Computed values

[r²SCAN] CaNaHF2 (R-3m): net magnetic moment μ = 0.00 μB/atom
[r²SCAN, of the electrons alone, at long wavelengths] wulfenite (MoPbO4): optical anisotropy Δn = 0.094, index of refraction (n) = 2.242; vs experiment: size of the birefringence 0.121 (wulfenite, at 589 nm, uniaxial negative), refractive index 2.4 (wulfenite, at 589 nm, single value listed)
[r²SCAN, of the electrons alone] ZnC2N3 (P-1): optical anisotropy Δn = 0.554, index of refraction (n) = 1.915
[r²SCAN] NpCa2LiO6 (P2_1/c): net magnetic moment μ = 0.00 μB/atom